Computed values

| Compound | System | Method | Remark | ¹⁷O quadrupole coupling constant (C_Q) [MHz] |
|---|---|---|---|---|
| InGaZnO4 quenched into the amorphous state at 270 K ps⁻¹ | O atom (bonded to 2 Ga and 1 Zn; 3.58 Å from the defect) at interstitial H (charge +1; as a hydroxyl; nearest metals Ga at 2.4 Å, Zn at 2.6 Å, Ga at 2.6 Å, In at 2.7 Å and In at 2.7 Å) | HSE06 on r2SCAN geometries | such values missed their lab check; a learned potential made the glass | 5.59 |